compound; symmetry; case; method; result
ordered Mg0.25Cd0.75Te; No. 6; vanadium-on-Cd substitution (site 3 of 3), substitution level 1/12; HSE06; "calculated widest DOS gap near the Fermi level EF 1.548 eV; calculated ε(lowest unoccupied) − ε(highest occupied) 1.548 eV; net spin magnetic moment per cell 3 μB; max. atomic spin moment ms 2.633 μB"
Cd2Pb5Se2Te5; No. 8; Sb-on-Te substitution (site 2 of 5), substitution level 1/15; HSE06; "calculated widest DOS gap near the Fermi level EF 0.424 eV; calculated ε(lowest unoccupied) − ε(highest occupied) 0.000 eV"
AlGa3B3N7; No. 160; O-on-N substitution (site 7 of 7), 3.57% O substitution; HSE06; "calculated widest DOS gap near the Fermi level EF 3.129 eV; calculated ε(lowest unoccupied) − ε(highest occupied) 0.000 eV"
ordered BeSe0.5Te0.5; No. 115; -; LDA; "calculated widest DOS gap near the Fermi level EF 1.729 eV; calculated ε(lowest unoccupied) − ε(highest occupied) 1.729 eV"